compound & space group & system & theory & remark & result \\
\hline
AlGeP & P3m1 & - & PET-OMAD-S+D3(BJ) (machine-learned potential) & - & K0 80 GPa \\
Hf3TiIn(110) & Cmcm, no. 63 & 8.1 Å slab & DFT (PBEsol) & - & average DOS within approximately ±0.2 eV of the Fermi level 1.415 states/eV per atom \\
WP2 (tungsten diphosphide) & Cmc21, no. 36 & - & r2SCAN+D3(BJ)+SOC & - & average DOS within approximately ±0.4 eV of the Fermi level 0.171 states/eV per atom \\
NaGaGeO4 & I-4, no. 82 & Cd at the Ga position, 1 of 5 replaced & DD-RSH-CAM & - & M_tot per cell 1 μ_B \\
MgSnZn2O4 & Cm & (010) surface, 5.0 Å film & DFT (LDA) & - & ionisation energy 5.05 eV \\
Pt8In2P & P4/mmm, no. 123 & neutral native In interstitial, relative to the pure elements, supercell of 33 atoms & DFT (PBEsol) & - & formation energy E_f 2.81 eV \\
Rb2MnI6 & Fm-3m & - & DFT (LDA) & doubtful: the moment doesn't fit the electron count, so bands are partly filled on this k-mesh & largest local magnetic moment (spin contribution) 3.383 μ_B \\
Nb5Pd4Au & P4/mmm, no. 123 & - & r2SCAN+D3(BJ) & doubtful: it includes the strain energy of another functional's geometry & formation energy per atom -0.27 eV atom⁻¹ \\
ScGe2 & Cmcm & (100) surface, 5.8 Å film & HISS & doubtful: it includes the strain energy of another functional's geometry & surface energy 1.62 J m⁻² \\
In5Al2N3As4 & R3m, no. 160 & Zn at the In position (site 5 of 5), 1 of 15 replaced & DFT (PBEsol) & - & average DOS within approximately ±0.4 eV of the Fermi level 0.097 states/eV per atom \\
NaSr2O6At & Fm-3m, no. 225 & - & DD-RSH-CAM & - & calculated band gap Eg 4.41 eV \\
Ge5SnSiC & Cm & - & PET-MAD-S 1.6 (machine-learned potential) & - & mixing energy relative to Ge5Si2C and Ge5Sn2C in the Cmm2 structure 16.47 meV atom⁻¹ \\
Ca2Y2Au3(0001) & R-3m, no. 166 & 16.3 Å slab & DFT (PBEsol) & - & workfunction 2.77 eV \\
SnBi2As2S7 & Cm & - & LC-ωPBE & doubtful: it includes the strain energy of another functional's geometry & mixing energy relative to SnBi4S7 and SnAs4S7 in the Cm structure 196.8 meV atom⁻¹ \\
Au3Ag2In2(001) & C2/m, no. 12 & 12.9 Å slab & DFT (PBEsol) & - & surface energy 1.01 J m⁻² \\
SrMg2YAu4 & R-3m, no. 166 & - & DFT (r2SCAN) & - & cell parameter a 4.678 Å; unit-cell parameter c 28.84 Å \\
MgCd3Zn2S6 & P31m & (10-10) surface, 12.0 Å film & EV93 & - & CBM depth below vacuum 3.25 eV \\
VHfTaO6(100) & P42nm, no. 102 & 7.1 Å slab & DFT (r2SCAN) & - & CBM depth below vacuum 4.87 eV \\
SnTe2 (tin ditelluride) & P63mc, no. 186 & Al at the Sn position, 1 of 8 replaced & r2SCAN+D3(BJ) & - & average DOS within approximately ±0.4 eV of the Fermi level 0.457 states/eV per atom \\
Ti5IrGa2(100) & I4/mmm, no. 139 & 4.5 Å slab & DFT (r2SCAN) & - & average distance from each atom to its closest neighbor 2.596 Å; slab thickness between the outermost nuclei 2.958 Å; smallest interatomic separation 2.432 Å \\
Y3Sc2InN6(100) & C2/m, no. 12 & 15.0 Å slab & DFT (r2SCAN) & - & calculated band gap Eg 0.62 eV \\
CrWN2 & R3m & - & DFT (r2SCAN) & not the ground state & volume per atom 9.6 Å³ per atom \\
LiYbCu2P2(10-10) & P-3m1, no. 164 & 3.4 Å slab & DFT (PBEsol) & doubtful & average DOS within approximately ±0.2 eV of the Fermi level 1.218 states/eV per atom \\
FePb2C6N6 & P-3, no. 147 & 2D sheet, 2-layer slab & LDA+U & - & energy of cleavage 0.79 J m⁻² \\